[r2SCAN] Ca2MoO5 [C2]: electronic dielectric constant = 3.54, lattice contribution to the static dielectric constant = 6.12, refraction index = 1.88, optical anisotropy Δn = 0.138, sub-gap reflectivity R = 0.094, electronic polarizability = 13.2 Å³ per formula unit
[r2SCAN] Ba2P2TeO9 [P-1]: electronic dielectric constant = 3.09, lattice contribution to the static dielectric constant = 8.69, refraction index = 1.76, optical anisotropy Δn = 0.114, sub-gap reflectivity R = 0.076, electronic polarizability = 21.1 Å³ per formula unit
[HSE06] CrIrF6 [R-3]: electronic dielectric constant = 3.02, refraction index = 1.74, optical anisotropy Δn = 0.045, sub-gap reflectivity R = 0.072, electronic polarizability = 9.07 Å³ per formula unit
[HSE06] MnSc2CrO6 [P2_1/c]: electronic dielectric constant = 4.89, refraction index = 2.21, optical anisotropy Δn = 0.165, sub-gap reflectivity R = 0.142, electronic polarizability = 13.9 Å³ per formula unit
[r2SCAN] Sr2ScVO6 [Fm-3m] (remark: has imaginary modes): electronic dielectric constant = 5.68, refraction index = 2.38, optical anisotropy Δn = 0.000, sub-gap reflectivity R = 0.167, electronic polarizability = 17.8 Å³ per formula unit, highest LO frequency of the IR-active modes = 763 cm-1
[HSE06] Be2TeS [I-42d]: electronic dielectric constant = 6.06, refraction index = 2.46, optical anisotropy Δn = 0.006, sub-gap reflectivity R = 0.178, electronic polarizability = 10.9 Å³ per formula unit
[HSE06] Ca3Bi2 (calcium bismuthide) [P-3m1]: electronic dielectric constant = 8.98, refraction index = 3.00, optical anisotropy Δn = 0.207, sub-gap reflectivity R = 0.249, electronic polarizability = 30.4 Å³ per formula unit
[HSE06] KMnCl3·2H2O [P-1]: electronic dielectric constant = 2.53, refraction index = 1.59, optical anisotropy Δn = 0.081, sub-gap reflectivity R = 0.052, electronic polarizability = 14.2 Å³ per formula unit